Calculated properties

compound	symmetry	case	theory	remark	top zone-centre optical mode [1/cm]
AuLiPtTi	I-4m2, No. 119	on the lattice of TiPtAuCu	DFT-PBEsol	without LO-TO splitting	456